Simulation summary

Crystal & Space group & System & Theory & Remark & Result \\
\hline
Ir4N & Pm-3m & - & LAK & - & density of states within about 0.2 eV of the Fermi level 1.484 states/eV per atom \\
CaLaAgCu & F-43m & - & DFT (r2SCAN) & - & energy of formation -0.19 eV/atom \\
AuAlS2 & R-3m & - & GW (G₀W₀@HSE06) & - & computed band gap 2.71 eV \\
ScMnRuSi2 & I-4m2 & - & r2SCAN+rVV10 & - & volume 15.2 Å³/atom \\
Ba2N2Br & C2/c & - & DFT (r2SCAN) & - & density of states within about 0.2 eV of the Fermi level 0.454 states/eV per atom \\
Zr2TiSnS6Se2 & Cm & - & DFT-LDA & - & volume 21.3 Å³/atom \\
perovskite Ti3AlC & - & - & DFT (PBEsol) & - & energy of formation -0.64 eV/atom \\
Mg2Pd3Sb & P-3m1 & +2.4% biaxial strain in the (0001) plane, other dimensions held & PET-MAD-S 1.6 (machine-learned potential) & without LO-TO splitting & top optical phonon 240 cm-1 \\
Ba2LaSbO6 & Fm-3m & - & hybrid DFT (HSE06) & - & volume 16.2 Å³/atom \\
Cd3SnS4 & P4/mmm & - & PET-OMAD-S (machine-learned potential) & - & bulk modulus 72 GPa \\
Nb3V & Cmcm & - & MACE-MPA-0 (machine-learned potential) & - & energy of formation 0.03 eV/atom \\
Hf4AgGa & I422 & - & hybrid DFT (HSE06) & - & density of states within about 0.2 eV of the Fermi level 0.864 states/eV per atom \\
Sr2IrH5 & I4mm & +3.6% uniaxial strain along [001] & evGW@r2SCAN & - & computed band gap 1.98 eV \\
MgInCu & P4/nmm & - & SCAN+rVV10 & - & computed band gap 0.00 eV \\
PbSn5Se6 & C2/m & - & hybrid DFT (HSE06) & - & computed band gap 0.00 eV \\
Mg2Nb2S7 & C2/m & - & hybrid DFT (HSE06) & - & mean distance from Mg to its 6 nearest neighbours 2.628 Å \\